[HSE06] diindium trisulfide (In2S3) [R-3c, #167], (10-10)-plane biaxial strain: +1%, cell clamped out of plane: lowest optical phonon frequency at Γ (imaginary shown as negative) = 62.35 cm⁻¹
[PBEsol] Cs2Rb3LiF6 [C2]: lowest optical phonon frequency at Γ (imaginary shown as negative) = -116.1 cm⁻¹, average high-frequency dielectric constant = 2.216, directionally averaged long-wavelength refractive index = 1.489
[GFN1-xTB (tight binding)] Ge2PbSi5 [R3m, #160]: lowest optical phonon frequency at Γ (imaginary shown as negative) = 30.74 cm⁻¹
[r2SCAN+D3(BJ)-ATM] Hf2O8TiZr [Cmm2, #35]: lowest optical phonon frequency at Γ (imaginary shown as negative) = 79.63 cm⁻¹, average high-frequency dielectric constant = 5.024, directionally averaged long-wavelength refractive index = 2.241
[PET-MAD-S 1.6 (machine-learned potential)] Nb2Ni3RhAl6 [I4mm], at 20 GPa: lowest optical phonon frequency at Γ (imaginary shown as negative) = 146.8 cm⁻¹
[PBEsol] Ba3Lu4O9 [R3], +1.2% biaxial strain in the (10-10) plane: lowest optical phonon frequency at Γ (imaginary shown as negative) = 33.60 cm⁻¹, average high-frequency dielectric constant = 4.378, directionally averaged long-wavelength refractive index = 2.092
[r2SCAN+D3(BJ)] S3SeSnZr [Cm, #8]: lowest optical phonon frequency at Γ (imaginary shown as negative) = 48.72 cm⁻¹
[PBEsol] K2P2Pt [Cmcm, #63]: lowest optical phonon frequency at Γ (imaginary shown as negative) = 28.96 cm⁻¹
[LDA] Pd2VZn [P4/mmm, #123]: lowest optical phonon frequency at Γ (imaginary shown as negative) = 109.7 cm⁻¹
[r2SCAN] BaFLaS2 [P4/nmm, #129], (100) in-plane biaxial strain of +0.5%: lowest optical phonon frequency at Γ (imaginary shown as negative) = 16.06 cm⁻¹
[r2SCAN] AsB4P2Sb [Amm2, #38], at p = 7.5 GPa: lowest optical phonon frequency at Γ (imaginary shown as negative) = 118.2 cm⁻¹, average κL at 300 K = 244.1 W m⁻¹ K⁻¹, average lattice thermal conductivity of the isotopically pure crystal at 300 K = 292.5 W m⁻¹ K⁻¹
[MACE-MPA-0+D3(BJ) (machine-learned potential)] double perovskite barium lutetium tantalate: lowest optical phonon frequency at Γ (imaginary shown as negative) = 28.98 cm⁻¹